GGA-PBEsol gives rosiaite-type calcium metaantimonate (uniaxially strained by +2.25% along [1-100]) (remark: without LO-TO splitting) a top zone-centre optical mode of 646 1/cm.

LDA gives CdZnS2 (P-4m2) (remark: without LO-TO splitting) a top zone-centre optical mode of 317 1/cm.